r²SCAN predicts that YGa2Sn2 (Cmcm, #63) has an abs. cross section per particle volume (small sphere in water, 400–700 nm) of 8.6 μm²/μm³ and an abs. cross section per particle volume (small sphere in water, 700–1350 nm) of 2.2 μm²/μm³.

r2SCAN with spin–orbit coupling gives C30H34N8O8 (P-1, #2) a valence-band spin-splitting energy of 0.00 meV, a spin-splitting parameter α of the valence band of 0.00 eV Å, a conduction-band spin splitting of 0.00 meV and a conduction band spin splitting parameter αc of 0.00 eV Å.

r²SCAN predicts that Ca3MgS4 (P4/mmm, #123) has a me* in the ab plane of 0.32 m_e and an effective electron mass in the c direction of 9.5 m_e.

r²SCAN gives KFeHfS3 (P21/m) an electron DOS effective mass of 0.98 m_e, a Nc at 300 K of 2.4e+19 cm⁻³, a spacing of the two lowest conduction bands in the spin channel of the CBM of 0.37 eV, an effective hole mass of 10 m_e, a valence band DOS mass of 11 m_e and a Nv at 300 K of 8.6e+20 cm⁻³.

r²SCAN gives ZrTaSn (I4/mmm, #139) an unscreened Drude plasma energy of 3.76 eV, a smallest principal Drude plasma energy ħω_p of 3.42 eV, an energy of the lowest plasmon mode of 16.93 eV, a plasmonic quality factor −ε1/ε2 at 633 nm of 0.02, a solar absorptivity of the opaque material of 45 % and a luminous transmittance of a 10 nm thick film of 25 %.

r2SCAN shifted to the HSE06 gap gives ZnTeO4 (P2/c) a refractive index n (λ → ∞) of 2.01, an ion-clamped dielectric constant of 4.04, an index of refraction at 589 nm of 2.07, a zero-frequency electronic birefringence Δn(0) of 0.070, a birefringence at a wavelength of 589 nm of 0.073 and a V-number of 23.

r2SCAN shifted to the HSE06 gap predicts that Na6CdSi2 (C2/m, #12) has a refractive index n (λ → ∞) of 4.03, an ion-clamped dielectric constant of 16.2, an index of refraction at 589 nm of 2.78, a zero-frequency electronic birefringence Δn(0) of 1.197, a birefringence at a wavelength of 589 nm of 0.328 and a direct absorption onset at α = 1 μm⁻¹ of 0.74 eV.

r2SCAN+U predicts that Sr3FeTiO7 (I4mm, #107) has an Im ε_inter at ħω = 3 eV of 3.8 and an Im ε_inter at ħω = 5 eV of 3.2.